{"formula": "PdNi", "sg": "R-3m", "case": "initial symmetry R-3m", "xc": "PBE", "average volume per atom [Å^3/atom]": 13.3}